## low-cristobalite SiO2(101) (single-silanol coverage: 4.9 nm⁻²), band of the antisymmetric Si-O stretch of O bonded to two Si (one mode per cell) at the reacting site before the step O-SiMe3* + ZrCp(NMe2)3 → O-Zr(C5H5)(NMe2)2* + SiMe3(NMe2) (earlier: SiMe3(NMe2) binds at O-H and loses NMe2 as HNMe2), A_cell = 1.6 nm²
PBEsol results
remark: not checked against measurements
infrared intensity (per cell, field normal to the surface): 300 km/mol

## a-InGaZnO4 with 6.9 surface OH sites per nm², band of the bend of OH bonded to two Zn (mixed with the Mo-O stretch of O bonded to Ga and Mo; one mode per cell) at the reacting site before the step O-H* + O-MoO2Cl* → (O)2MoO2* + HCl (earlier: MoO2Cl2 binds at O-H and loses Cl as HCl), A_cell = 1.2 nm²
r2SCAN+rVV10 results
remark: not checked against measurements; one small patch, and a learned potential made the glass
infrared intensity (per cell, field normal to the surface): 0.0 km/mol

## Ru(0001) surface with a (2×2) overlayer of O in hcp hollows at 0.25 ML coverage, band of the symmetric W-F stretch of F bonded to Ru and W (one mode per cell) at the reacting site after the step WF6 → WF5* + F*, A_cell = 1.0 nm²
PBEsol results
remark: not checked against measurements; the product may have lower forms
infrared intensity (per cell, field normal to the surface): 25 km/mol

## bare Ir(111), band of the antisymmetric C-H stretch of CH2 bonded to C and Zn (mixed with the antisymmetric C-H stretch of CH3 bonded to C; one mode per cell) at the reacting site before the step ZnEt* → Zn* + Et* (earlier: ZnEt2 dissociates at its bond to Et), 1.0 nm² cell
r2SCAN+rVV10 results
remark: not checked against measurements; noisy force constants
infrared intensity (per cell, field normal to the surface): 0.1 km/mol

## Si(111) slab with H atoms on the remaining surface sites, band of the Ge-Cl stretch of Cl bonded to Ge (one mode per cell) at the reacting site before the step Cl* + H* → HCl(g) (at two neighbouring top atoms (Ge-Cl and Ge-H)), A_cell = 1.2 nm²
r2SCAN+rVV10 results
remark: not checked against measurements
infrared intensity (per cell, field normal to the surface): 15 km/mol

## hydroxylated monoclinic HfO2(-111), with 2.3 terminal OH and 2.3 bridging OH per nm², band of the O-H stretch of hydrogen-bonded OH bonded to Ga and Hf (one mode per cell) at the reacting site after the step O-H* + GaEt3 → O-GaEt2* + C2H6, 1.3 nm² cell
PBEsol results
remark: not checked against measurements; the product may have lower forms
infrared intensity (per cell, field normal to the surface): 0.3 km/mol

## Ge(100)-(2×1) with coadsorbed OH and H (one pair per dimer, all OH along one edge of the dimer row), band of the Hf-N stretch of N bonded to two C and Hf (mixed with the N-C stretch of CH2 bonded to C and N; the 2nd highest in wavenumber of 3 such; one mode per cell) at the reacting site after the step O-H* + Hf(NEtMe)4 → O-Hf(NEtMe)3* + HNEtMe, A_cell = 1.3 nm²
PBEsol results
remark: not checked against measurements; the product may have lower forms; rough, from few k-points
infrared intensity (per cell, summed over both in-plane directions): 41 km/mol

## β-Si3N4(0001) with 6.0 OH and 6.0 NH per nm², band of the Si-O stretch of OH bonded to Si (3 modes per cell) at the reacting site before the step O-H* + HfCl4 → O-HfCl3* + HCl, 1.5 nm² cell
r2SCAN+rVV10 results
remark: not checked against measurements
infrared intensity (per cell, field normal to the surface): 100 km/mol

## hydroxyl-terminated bixbyite In2O3(111) with 3.4 bridging OH groups per square nanometer, band of the In-O stretch of OH bonded to Hf and In (mixed with the symmetric In-O stretch of OH bonded to three In; one mode per cell) at the reacting site after the step O-H* + HfCl4 → O-HfCl3* + HCl, A_cell = 1.8 nm²
rev-vdW-DF2 results
remark: not checked against measurements; noisy force constants; the product may have lower forms; less sure, as it couples to atoms that were held
infrared intensity (per cell, field normal to the surface): 12 km/mol

## hydroxylated α-Al2O3(0001) (15.3 bridging OH/nm²), band of the skeletal bend at C bonded to O and Ru (mixed with the skeletal bend at Ru bonded to six C and O; the highest in wavenumber of 3 such; one mode per cell) at the reacting site after the step Ru(dmbd)(CO)3 → Ru(dmbd)(CO)2* + CO (dmbd = 2,3-dimethylbutadiene), A_cell = 1.4 nm²
PBEsol results
remark: not checked against measurements; the product may have lower forms
infrared intensity (per cell, field normal to the surface): 10 km/mol

## AlN(10-10) with all Al on-top sites singly occupied by NH2 and all N on-top sites by H, band of the rock of NH2 bonded to Al (mixed with the Al-N stretch of NH2 bonded to Al; 4 modes per cell) at the reacting site before the step N-H* + Hf(NMe2)4 → N-Hf(NMe2)3* + HNMe2, A_cell = 0.9 nm²
PBEsol results
remark: not checked against measurements; less sure, as it couples to atoms that were held
infrared intensity (per cell, field normal to the surface): 72 km/mol

## bare (110)-oriented Mo, band of the umbrella of CH3 bonded to N (one mode per cell) at the reacting site after the step NMe2* → MeN=CH2* + H* (earlier: NMe2 is adsorbed alone), A_cell = 1.1 nm²
rev-vdW-DF2 results
remark: not checked against measurements; the product may have lower forms
infrared intensity (per cell, field normal to the surface): 0.1 km/mol